Computed values

We ran r²SCAN molecular dynamics on a struck Si lattice atom in Si in Fd3̄m (PKA bonded to 4 Si, 144-atom supercell, T = 0 K, recoil about 3° off [3̄1̄1̄] and 57° from the direction to a bonded neighbor, impact parameter 0.2 Å with the Si atom 4.5 Å ahead, single trajectory at a PKA energy of 22.6 eV) and found that its kinetic energy of the struck atom (at 3.63 fs) is 21.43 eV, its kinetic energy of the struck atom (at 5.5 fs) is 20.25 eV, its kinetic energy of the struck atom (at 7.42 fs) is 19.00 eV, its kinetic energy of the struck atom (at 11.45 fs) is 17.10 eV, its kinetic energy of the struck atom (at 16.72 fs) is 15.84 eV and its kinetic energy of the struck atom (at 24.66 fs) is 10.78 eV.
When a struck Al lattice atom in Al₂O₃ (corundum lattice, primary knock-on atom with 6 bonds to O, 190-atom simulation cell at 0 K, initial velocity along [1 -0.81 -0.19 -0.49], 39° off the direction of a bond partner, impact parameter 0.7 Å for the Al atom 3.1 Å ahead, one run at a recoil energy of 56.3 eV) is calculated with r²SCAN molecular dynamics, the kinetic energy of the struck atom (at 3.37 fs) is 50.94 eV, the kinetic energy of the struck atom (at 5.09 fs) is 45.06 eV, the kinetic energy of the struck atom (at 7.52 fs) is 39.39 eV, the kinetic energy of the struck atom (at 10.82 fs) is 30.58 eV, the kinetic energy of the struck atom (at 16.24 fs) is 10.20 eV and the kinetic energy of the struck atom (at 24.61 fs) is 0.80 eV.
When a struck Mg lattice atom in MgO in Fm3̄m (PKA bonded to 6 O, 184-atom supercell, T = 0 K, recoil about 3° off [211] and 37° from the direction to a bonded neighbor, impact parameter 1.1 Å with the O atom 3.5 Å ahead, single trajectory at a PKA energy of 56.3 eV) is calculated with r²SCAN molecular dynamics, the kinetic energy of the struck atom (at 385.67 fs) is 0.19 eV.
When a struck O lattice atom in SiO₂ (alpha-quartz lattice, 180-atom simulation box at 0 K, single 13.1 eV recoil event along [-0.78 1 -0.22 -0.16] from a site 2-fold coordinated by Si, 89° off head-on with a bonded neighbor, O atom 3.5 Å along and 0.8 Å off the launch line) is calculated with r²SCAN molecular dynamics, the kinetic energy of the struck atom (at 28.66 fs) is 0.49 eV, the kinetic energy of the struck atom (at 42.33 fs) is 0.45 eV, the kinetic energy of the struck atom (at 64.83 fs) is 0.20 eV, the kinetic energy of the struck atom (at 94.82 fs) is 0.30 eV, the kinetic energy of the struck atom (at 139.79 fs) is 0.14 eV and the kinetic energy of the struck atom (at 211.04 fs) is 0.04 eV.
We ran r²SCAN molecular dynamics on a struck N lattice atom in Si₃N₄ (one simulation in a 182-atom β-Si₃N₄ cell at 0 K, 20.6 eV transferred to an atom outside the threefold axes with 3 bonds to Si, momentum directed along [0.1 -0.05 -0.05 1], 38° from the direction of a bonded neighbour, Si atom at forward distance 1.4 Å and lateral offset 1.1 Å) and found that its kinetic energy of the struck atom (at 27.45 fs) is 0.80 eV, its kinetic energy of the struck atom (at 40.28 fs) is 0.20 eV, its kinetic energy of the struck atom (at 57.82 fs) is 0.45 eV, its kinetic energy of the struck atom (at 89.27 fs) is 0.33 eV, its kinetic energy of the struck atom (at 131.37 fs) is 0.01 eV and its kinetic energy of the struck atom (at 194.53 fs) is 0.13 eV.